Calculated properties

Zn4S3Te [R3m], neutral zinc vacancy (site 1 of 4), vs. pure elements, 32 atoms/cell / r2SCAN+D4 (remark: doubtful) / formation energy: 2.54 eV
Ge6Si5C3 [Cm], neutral C-on-Ge antisite (site 3 of 6), 28-atom cell, from the pure elements / MACE-MPA-0 (machine-learned potential) (remark: doubtful: it relaxed to a cell whose proportions differ from the given one's by over 8%) / formation energy: 1.19 eV
Ta3Ru4Cu [Pmmm], neutral Cu-on-Ta antisite (8-fold site), 32-atom cell, from the pure elements / PBEsol / formation energy: 0.92 eV
InAl3As2Sb2 [R3m], neutral antimony vacancy (site 2 of 2), vs. pure elements, 32 atoms/cell / HSE06 (remark: doubtful: it includes the strain energy of another functional's geometry) / formation energy: 3.90 eV
Ti2Ru3IrAl2 [P4/mmm], neutral titanium on the ruthenium site (next to 8 Ti), vs. pure elements, 32 atoms/cell / PBEsol / formation energy: 1.78 eV
CoCu7 [I4/mmm], neutral copper vacancy (site 1 of 3), 32-atom supercell, Cu-rich conditions / MACE-MPA-0 (machine-learned potential) / formation energy: 0.98 eV
K2TiFeO6 [P4mm], neutral Fe vacancy, 40-atom cell, from the pure elements / HSE06 (remark: doubtful: it includes the strain energy of another functional's geometry) / formation energy: 3.98 eV
RbScTe2 [P63/mmc], neutral Rb interstitial, 32-atom cell, from the pure elements / HSE06 (remark: doubtful: it includes the strain energy of another functional's geometry) / formation energy: 1.94 eV